Simulation summary

- AgInSe4Si in #82: DFT (PBEsol) mean electron mass 0.14 m_e
- HgSTe2Zn2 in #44: TASK mean electron mass 0.13 m_e
- MgPbF6 (magnesium lead fluoride) in #225: WC mean electron mass 0.61 m_e
- CdCl6Cs2Ge in #225: r2SCAN meta-GGA mean electron mass 0.32 m_e
- Sr3In4O9 in R32: PBEsol+D3 mean electron mass 0.28 m_e
- AgBrI2Sr in #5: r2SCAN meta-GGA mean electron mass 0.29 m_e
- CdAg2TiS4 in I-4: r2SCAN meta-GGA mean electron mass 0.79 m_e
- Bi2Sn2O7 (bismuth tin oxide) in #12: DFT (PBEsol) mean electron mass 0.60 m_e
- Ra2MgF6 in I4/mmm: r2SCAN meta-GGA mean electron mass 0.42 m_e
- AsCs2Mg4Na2P3 in #107: SCAN+rVV10 mean electron mass 0.22 m_e
- AlIn3Si2S2 in C2: r2SCAN meta-GGA mean electron mass 0.12 m_e
- As2BrClMg2S4 in #8: DFT (PBEsol) mean electron mass 0.38 m_e
- AuCuGa2Se4 in I-4: r²SCAN+D3(BJ) (remark: doubtful: the gap is so narrow that the bands may be inverted) mean electron mass 0.04 m_e
- LiBiW2O8 in I-4: r2SCAN meta-GGA mean electron mass 1.29 m_e
- LaY5Mo2O12 (lanthanum yttrium molybdenum oxide) in #1: HSE06 hybrid DFT (remark: doubtful) mean electron mass 1.20 m_e
- C3MgN6Zn2 in #12: DFT (PBEsol) mean electron mass 0.78 m_e
- AgBa2Br5 (silver barium bromide) in #15: r2SCAN meta-GGA mean electron mass 0.39 m_e
- CsO6SbTe in #149: HSE06 hybrid DFT mean electron mass 0.49 m_e
- AgCdNaS4Si in #82: mBJ mean electron mass 0.35 m_e
- Fr2K3Cl5 (francium potassium chloride) in #12: DFT (PBEsol) mean electron mass 0.40 m_e
- Li2YSbTe2Se2 in P2/m: DFT (PBEsol) (remark: doubtful) mean electron mass 0.31 m_e
- Br3ClSr2 in #115: DFT-LDA mean electron mass 0.31 m_e
- Nb2W2O11 (niobium tungsten oxide) in #166: r²SCAN+D3(BJ) mean electron mass 0.71 m_e
- GeO6Sn2Sr in #44: r2SCAN meta-GGA (remark: doubtful: this method may have relaxed the cell to another structure than the given one) mean electron mass 0.63 m_e